At the r2SCAN level, Ni3PtGa2 (Cmmm) shows a reflectance (λ = 450 nm) of 48 %, a reflectance (λ = 550 nm) of 59 %, a reflectance (λ = 633 nm) of 62 % and a reflectance (λ = 650 nm) of 62 %.

At the r2SCAN level, AgHfGe2O7 (C2) shows an electron effective mass me* at 3° from a of 4.9 m_0, a me* at 3° from the ab-plane normal of 16 m_0 and an electron effective mass along the b axis of 16 m_0.

At the r2SCAN level, Nb5Ir4Zn (P4/mmm) shows a bare conduction-electron plasma energy Ep of 6.22 eV, a smallest eigenvalue of the unscreened plasma frequency tensor of 4.55 eV, a lowest plasmon frequency of 13.67 eV, a solar absorptance αs (opaque) of 38 %, a luminous transmittance of a 10 nm thick film of 14 % and a width of the hyperbolic frequency range of 0.00 eV.

According to r2SCAN, the 193Ir Mössbauer spectrum of ZrIrPdAl (F-43m) has a δ(Ir) relative to metallic Ir of 1.22 mm/s and an iridium quadrupole splitting Δ of 0.00 mm/s.

According to r2SCAN, Zr3C2 (Fddd) has an E_f of -0.89 eV per atom.

According to r2SCAN, Hf2IrAu (P4/mmm) has an E_f of -0.70 eV per atom.

At the r2SCAN+rVV10 level, Ba2ThZrS6 (P21/c) shows a mean Ba Bader volume of 27.2 Å^3, a mean Th Bader volume of 20.4 Å^3, a mean Zr Bader volume of 12.4 Å^3 and a mean S Bader volume of 30.9 Å^3.

At the r2SCAN level, Y2CoRhAl4 (Amm2) shows an ωp of 3.51 eV, a vF,rms of 3.65 ×10⁵ m/s, a figure of merit ρ0λ of 15.8 ×10⁻¹⁶ Ω m², a minimum unscreened plasma frequency of 3.07 eV, a Drude plasma energy (maximum over directions) of 4.18 eV and a ρ0λ along the best axis of 11.8 ×10⁻¹⁶ Ω m².